Computed values

RbCrReO6 [C2] | DFT-HSE06 | max. abs. magnetic moment per Cr atom (within atomic spheres): 1.71 μB
C3H5N5O2 [C2/c] | r²SCAN+rVV10 | electron effective mass m_e* along the a direction: 5.6 m_0 | electron effective mass along [010]: 6.3 m_0